| compound | symmetry | case | theory | remark | result |
|---|---|---|---|---|---|
| hydroxylated m-HfO2(-111) slab with 2.3 singly coordinated and 2.3 bridge-bonded OH groups per nm² of surface | - | surface Hf atom (bonded to 6 O, and to Cl of the adsorbate; 1.9 Å below the adsorbate-free surface's top heavy atom; one of 2 alike) beside intact adsorbed TiCl4, surface concentration Γ = 0.76 nm⁻² | r2SCAN on r2SCAN+rVV10 geometries | a bond of the surface opens | ground-state partial charge on Hf from Bader analysis 2.63 e; Bader charge on Hf in the core-hole state, including the charge of the hole 2.77 e; difference between the highest and lowest initial-state Hf 4f7/2 shifts of like atoms 0.24 eV |
| amorphous SiO2 with a surface Si-CH3 density of 4.1 nm⁻² | - | Hf atom (bonded to 4 Br, and to 2 O of the surface) of intact adsorbed HfBr4, surface concentration Γ = 0.69 nm⁻² | r2SCAN on r2SCAN+rVV10 geometries | one small patch, and a learned potential made the glass | ground-state partial charge on Hf from Bader analysis 2.29 e; Bader charge on Hf in the core-hole state, including the charge of the hole 2.21 e; extra electrons in the adsorbate's Bader volumes with the core hole relative to the ground state (overestimate of charge transfer) 0.14 |
| HZO | Pc, #7 | V_{O}–N_{O}, polar orthorhombic phase, Hf and Zr in alternate (001) planes, charge +3, on the O site with 2 Hf at 2.04 to 2.14 Å and 1 Zr at 2.17 Å and the O site with 2 Zr at 2.03 to 2.16 Å and 1 Hf at 2.13 Å, atom: Hf with 5 O at 2.05 to 2.10 Å and 1 N at 2.17 Å, 2.2 Å from the defect | r2SCAN meta-GGA | - | ground-state q_Bader(Hf) 2.58 e; Δq_Bader(Hf) relative to the pristine bulk -0.08 e |